First-principles data

Task: estimate the r²SCAN ΔSCF result for a Ti atom (bonded to 5 N at 2.05 to 2.13 Å and 1 O at 2.12 Å; bonded to the added O; 2.2 Å into the electrode from the electrode's outer plane) at O on N's site (in the electrode's outer plane) in a stack of monoclinic HfO2(010) between TiN(001) electrodes (remark: atoms' shifts narrowly missed their lab check; one small model of the interface; the stack has a lower, rebuilt form).
Answer: Ti 2p core-level shift (CLS) referenced to the same atom in the defect-free cell 0.09 eV

Q: What does ωB97X-D3(BJ) give for the reactant complex of the gas-phase reaction Ru(C2H5)Cp(CO) + Si(OH)(OSiH3)3 → RuH(OSi(OSiH3)3)(C2H5)Cp(CO) (singlet; second reactant: a molecular model of a lone silanol; surface modeled: silica)?
A: The d(H–O) for the bond broken by the reaction is 0.98 Å, the bond order (Mayer) of the H–O bond broken on going from reactants to products is 0.86, the Ru-H internuclear distance for the bond formed in going from reactants to products is 2.53 Å, the Mayer bond order (MBO) of the Ru–H bond created during the reaction is 0.04, the Ru-O internuclear distance for the bond formed in going from reactants to products is 3.48 Å and the Mayer bond order (MBO) of the Ru–O bond created during the reaction is 0.00.

Task: estimate the r2SCAN result for Si (Fd-3m) (in uniaxial strain normal to (111), lateral lattice held).
Answer: separation of the neighboring silicon atoms pulled apart most under tensile loading to 15% strain 2.683 Å, separation of the neighboring silicon atoms pulled apart most under tensile loading to 18% strain 2.778 Å and separation of the neighboring silicon atoms pulled apart most under tensile loading to 21% strain 2.883 Å

Q: What does r²SCAN-D4//ωB97X-D3(BJ) give for the reaction CrO2Cl(NH2)(g) + e⁻ → CrOCl(NH2)⁺(g) + O(g) + 2e⁻ (remark: not checked against measurements; the double hybrid and the other functionals disagree)?
A: The thermochemical reaction threshold ΔE(0 K) is 13.94 eV.

Q: What does HSE06//r²SCAN+rVV10 give for the reaction O(surface) + H2S(g) → S(surface) + H2O(g) on initially bare bixbyite In2O3(111), after replacing 0.6 O per nm² by S (1.78 nm² cell) (remark: not checked against measurements)?
A: The average ΔE of reaction over the coverage range from zero to the present coverage is -1.48 eV.

Q: What does transition-state theory on optB88-vdW//r²SCAN+rVV10 give for the reaction N-H* + Hf(MeCp)2Me2 → N-Hf(MeCp)2Me* + CH4 (Hf(MeCp)2Me2 = dimethylbis(methylcyclopentadienyl)hafnium) on amorphous Si3N4 with 4.3 NH2 and 4.3 NH per 100 Å² of surface (2.33 nm² slab cell, gas phase at 10 Pa) (remark: r2SCAN+rVV10 missed its lab check on sticking probabilities; its edge-sharing tetrahedra may be unusually reactive; one patch of a glass that a learned potential made; the slab has a lower form)?
A: The log10 of the net rate per site in s⁻¹ at 150 °C, ignoring competing reactions is -3.7, the log10 of the net rate per site in s⁻¹ at 250 °C, ignoring competing reactions is -3.6, the log10 of the net rate per site in s⁻¹ at 350 °C, ignoring competing reactions is -3.5 and the log10 of the net rate per site in s⁻¹ at 450 °C, ignoring competing reactions is -3.5.

Task: estimate the rev-vdW-DF2 result for Mo((CH3)3CN)2(N(CH3)2)2 adsorbed on Mo(110) precovered with 4.6 O per nm² (supercell area of 1.75 nm²).
Answer: net adsorbate charge (Bader partitioning of the electron density) -1.35 e, change in work function due to adsorption -1.22 eV and highest harmonic vibrational frequency of the adsorbate 3090 1/cm

Task: estimate the r2SCAN result for carbon incorporated interstitially at a Σ = 5 symmetric tilt boundary ((310) boundary plane, [001] rotation axis) in NiAl with the CsCl structure (1.29 at/nm² of solute).
Answer: minimum C-Ni distance 2.05 Å, minimum C-Al distance 2.21 Å and additional expansion perpendicular to the boundary plane vs. the clean boundary 0.04 Å

Task: estimate the r²SCAN+rVV10 result for AlHMe2 adsorbed on hydroxylated monoclinic ZrO2(-111), with 4.5 bridging OH per nm² (intact molecule, surface coverage 0.75 nm^-2) (remark: a bond of the surface opens).
Answer: E_def(surface) 0.98 eV, deformation energy of the adsorbate 1.67 eV, adsorbate-slab interaction energy, excluding deformation energies -5.34 eV and ΔE_c,nl on adsorption (nonlocal dispersion term) -0.33 eV

Q: What does ωB97M-V//ωB97X-D3(BJ) give for gaseous SiMe2(OSiMe3) (name: dimethyl(trimethylsiloxo)silicon)?
A: The Si 3p character of the vertically ionized orbital is 54 %, the Si 3s character of the vertically ionized orbital is 15 %, the O 2p character of the vertically ionized orbital is 9 %, the C 2p character of the vertically ionized orbital is 8 %, the H 1s character of the vertically ionized orbital is 7 % and the proportion of the orbital vacated on vertical ionisation lying outside the occupied shells of the free atoms is 4 %.

Task: estimate the r2SCAN result for SiGe (F-43m) with P on 6.25% of the Ge sites (1.5×10²¹ cm⁻³) (ordered alloy, periodic array of neutral dopants, at the undoped r2SCAN lattice, no spin-orbit coupling) (remark: the same calculation in HSE06 missed its lab check).
Answer: rigid-band conductivity effective mass of the pure host at the same free-electron density 0.393 m₀ and unscreened Drude plasma frequency of the pure host with equivalent rigid-band electron doping 2.27 eV

Task: estimate the r²SCAN+rVV10 result for a shorted metal-ferroelectric-metal structure of Pca2_1 Hf0.5Zr0.5O2(001) with Pt(110) as top and bottom electrodes (8 cation planes in the ordered alloy film, lattice mismatch taken up by straining the fcc platinum, sharp-interface monodomain model, polarization relative to the cubic fluorite parent) (remark: not checked against measurements; the electrode is strained by up to 5.7%; an electrode reconstructed).
Answer: ratio of the out-of-plane polarization in the middle of the film to that of the bulk 114 %

Task: estimate the rev-vdW-DF2 result for borazine adsorbed on bare Cu(111) (intact molecule, surface coverage 1.14 nm^-2) (remark: the same calculation in r2SCAN+rVV10 missed its lab check).
Answer: adsorption energy (negative if bound) -0.64 eV

Q: What does HSE06-D3(BJ)//r²SCAN+rVV10 with a CCSD(T) cluster correction give for the reaction O-MoCl4* + NH3 → O-MoCl3(NH2)* + HCl (co-reactant's ligand exchange; following O-H* + MoCl5 → O-MoCl4* + HCl; the grafted Mo is bonded to one O of the surface) on α-cristobalite SiO2(101) with 4.9 single Si-OH groups per nm² (1.63 nm² supercell) (remark: not checked against measurements)?
A: The reactant adsorption energy (negative if bound) is -1.46 eV, the E_rxn (separated products vs. separated reactants) is 0.22 eV, the reaction energy ΔE, separated reactants → adsorbed products (before desorption) is -0.29 eV and the desorption energy of the volatile product is 0.51 eV.

Q: What does RPBE ΔSCF on r²SCAN+rVV10 geometries give for a C atom (bonded to H, 2 C and Ru; C-C 1.45 to 1.46 Å, C-Ru 2.09 Å) of intact adsorbed Ru(EtCp)2 on adsorbate-free Rh(111) (surface coverage 1.01 nm⁻²) (remark: its lab check passed, but had no case like this; partly dissociated, with a bond stretched by over 18%)?
A: The C 1s BE (vs. E_F, one-point calibration to experiment) is 284.11 eV.

Q: What does PBEsol on HSE06 geometries give for an oxygen–magnesium divacancy in MgO (magnesium oxide) (No. 225) (charge -1, spin 1/2, about C4v symmetry, nucleus: Mg with 5 O at 2.04 to 2.09 Å, with the most spin)?
A: The C_Q(²⁵Mg) is 4.50 MHz and the atomic spin population (Voronoi partitioning) is 0.167 electrons.

Task: estimate the r²SCAN+rVV10 result for a freestanding HfO2 membrane with (111) faces and 2 cation layers, derived from the cubic Fm-3m polymorph (adsorbate-free) (remark: not checked against measurements).
Answer: cation Bader charge averaged over cation layer 1 on both sides (layer 1 = outermost) 2.68 e

Q: What does HSE06 on r²SCAN geometries give for an In atom (bonded to 6 O; 3.96 Å from the defect) at interstitial H (charge -1; as a hydroxyl; nearest metals Zn at 2.5 Å, Ga at 2.5 Å, In at 2.6 Å, In at 2.7 Å and Zn at 3.0 Å) in a-InGaZnO4 (low density, 5.24 g/cc) (remark: such values missed their lab check, which had only other elements; a learned potential made the glass; metals trap two of the electrons, and in HSE06 such forms are almost never as stable as charge +1; includes a lasting rearrangement of the glass)?
A: The ¹¹⁵In NQCC (C_Q) is -249 MHz.

Q: What does dielectric-dependent range-separated hybrid r²SCAN give for Se site substituted by O2 in free-standing 2D 1T-PtSe2?
A: The most stable charge state for E_F at midgap is 0.00 e, the maximum stable charge state is 0.00 e and the minimum stable charge state is -1 e.

Task: estimate the r²SCAN-D4//ωB97X-D3(BJ) result for the reaction COBr2(g) + e⁻ → COBr⁺(g) + Br(g) + 2e⁻ (remark: not checked against measurements).
Answer: thermochemical reaction threshold ΔE(0 K) 10.91 eV

Q: What does scalar-relativistic MP2 give for an isolated pair of neutral Sc and Sb atoms (lowest electronic state found, relative to the separate atoms) (remark: not checked against measurements)?
A: The energy relative to the separated atoms at R = 1.2 Å is 77.92 eV, the energy relative to the separated atoms at R = 1.3 Å is 52.48 eV, the energy relative to the separated atoms at R = 1.4 Å is 34.98 eV, the energy relative to the separated atoms at R = 1.5 Å is 23.40 eV, the energy relative to the separated atoms at R = 1.6 Å is 15.28 eV and the energy relative to the separated atoms at R = 1.8 Å is 6.228 eV.

Task: estimate the rev-vdW-DF2//r²SCAN+rVV10 result for the reaction Ge (adatom) + Al (top layer) → Ge (top layer) + Al (adatom) (incorporation of an adatom) on clean AlN(11-20) (1.07 nm² cell) (remark: not checked against measurements).
Answer: incorporation energy (negative if favorable) 1.14 eV

Task: estimate the HSE06 result for interstitial H next to interstitial H in ZrSiO4 (I41/amd) (in its lowest form at each charge) (remark: not checked against measurements).
Answer: relaxation volume in charge state 0 3.6 Å³, dE_f/dε for biaxial strain in the (001) plane, tension positive, q = 0 -109 meV/% and dE_f/dε (uniaxial stress ∥ [100], tensile ε > 0, q = 0) -52 meV/%

Task: estimate the HSE06 on r²SCAN geometries result for an In atom (bonded to 5 O at 2.12 to 2.36 Å) in amorphous In-Ga-Zn-O (In:Ga:Zn = 4:2:3) (pristine structure from quench run 5) (remark: such values missed their lab check, which had only other elements; a learned potential made the glass).
Answer: ¹¹⁵In NQCC (C_Q) 283 MHz

Q: What does r²SCAN+rVV10 give for (cyclopentadienyl)tris(dimethylamido)hafnium adsorbed on a full inhibitor layer of 2,2,6,6-tetramethyl-3,5-heptanedione (enol) (bound by Hthd → C11H19O2* + ½ H2; 1.3 per nm²) on clean tungsten (110) surface (surface cell area 1.48 nm²) (remark: not checked against measurements)?
A: The energy of molecular adsorption, with negative values meaning bound is -0.78 eV.

Task: estimate the r2SCAN result for hcp Ru(10-11) with 16.2 O atoms per nm², deposited at random and annealed (mean of 2 samples, cut with its top layer 0.34 Å above the next, 105 Å² surface cell).
Answer: d_Ru-O (mean, added atom–substrate bonds) 1.98 Å

Q: What does PBE0-D3(BJ)//ωB97X-D3(BJ) give for dissociative electron ionization of gaseous (GaBr3)2 to GaBr3⁺, neutral GaBr3 and 2 electrons (remark: not checked against measurements)?
A: The thermochemical reaction threshold ΔE(0 K) is 11.17 eV.

Q: What does PW6B95-D3(BJ)//ωB97X-D3(BJ) give for the gas-phase ligand exchange Mo(N(CH3)2)4 + Al(CH3)2Cl → Mo(N(CH3)2)3Cl + Al(N(CH3)2)(CH3)2 (remark: not checked against measurements)?
A: The Δ_rH(298 K) is 6.1 kJ/mol.

Q: What does PBEsol give for a 3-atom Ag cluster on bare Ge(100), with buckled dimers (p(2×2)) (lowest form found, unreacted with the surface) (remark: the same calculation in r2SCAN+rVV10 missed its lab check; may include a change of the surface itself)?
A: The energy gain per atom on clustering of isolated adatoms (positive if clustering is favorable) is 0.38 eV, the formation energy per metal atom (reference: bulk metal) is 0.58 eV and the binding energy per atom relative to free atoms (positive = bound) is 2.51 eV.

Q: What does HSE06 ΔSCF give for an In atom (bonded to 4 O at 2.06 to 2.49 Å and 1 N at 2.17 Å; bonded to the added N; 6.0 Å into the amorphous InGa3Zn2O8 from the interface) at an O vacancy with added N (charge 0; spin moment 1 μB; 6.4 Å into the amorphous InGa3Zn2O8 from the interface) in a stack of amorphous HfO2 film on amorphous InGa3Zn2O8 (remark: atoms' shifts narrowly missed their lab check; one small model of the interface; the mean of any spin-split line)?
A: The In 3d core-level shift (CLS) referenced to the same atom in the defect-free cell is -0.15 eV.

Q: What does rev-vdW-DF2 give for the (110) surface of NiSi2 (Fm-3m) (remark: not checked against measurements)?
A: The vacuum work function is 4.81 eV.
Measurements on NiSi2 (Fm-3m) find a work function of 5.03 eV.

Q: What does TASK on r²SCAN geometries give for heavily Ge-doped ZnO (P6₃mc) at a doping level of 8.8×10²⁰ cm⁻³ (2.08% of Zn replaced) (periodic neutral impurities, r2SCAN lattice of the undoped host, spin-orbit coupling neglected) (remark: not checked against measurements)?
A: The ε_F − ε_c for the undoped host with a jellium background at matched electron concentration is 1.419 eV.